When Pt2Sn3 (P63/mmc) is calculated with HSE06 hybrid DFT, the average DOS within approximately ±0.4 eV of the Fermi level is 0.264 states/eV per atom.

We ran HSE06 hybrid DFT on BiCuS2 (No. 166) and found that its unit-cell parameter a is 4.196 angstrom, its c-axis length is 21.46 angstrom, its crystal density is 5.127 g/cm^3, its average distance from each atom to its closest neighbor is 2.304 angstrom and its shortest interatomic distance d_min is 2.132 angstrom. In experiments on BiCuS2 (emplectite, Pnma), the density is 6.38 g/cm³.